Computed values

| Formula | Symmetry | Method | Density of states within about 0.2 eV of the Fermi level [states/eV per atom] |
|---|---|---|---|
| monoclinic PtCoNi₂Si₄ | Pm, No. 6 | DFT (LDA) | 0.287 |